DFT results

ordered GaTe0.375Se0.625, As_Se center (site 1 of 5) in a sheet, 10% As doping by HSE => calculated largest spacing between adjacent energy levels near the Fermi level 1.420 eV, calculated energy separation between the highest filled and lowest empty states 0.685 eV, total spin magnetic moment of the cell 1 μ_B, maximum spin magnetic moment on a single atom 0.253 μ_B
PbCd2STe2 [P3m1] by r²SCAN+rVV10 (remark: doubtful: it relaxed to a cell whose proportions differ from the given one's by over 8%) => calculated largest spacing between adjacent energy levels near the Fermi level 0.903 eV, calculated energy separation between the highest filled and lowest empty states 0.903 eV
beta-As2Te3 [R-3m] by HSE => calculated largest spacing between adjacent energy levels near the Fermi level 0.485 eV, calculated energy separation between the highest filled and lowest empty states 0.485 eV; vs experiment: As2Te3 (amorphous): optical gap 0.83 eV (298 K, Tauc gap)
ordered Hg0.4Zn0.6Se [Cm], Te_Se center (site 2 of 5), 1 in every 15 substituted by GW (G0W0@HSE06) => calculated largest spacing between adjacent energy levels near the Fermi level 1.132 eV, calculated energy separation between the highest filled and lowest empty states 1.132 eV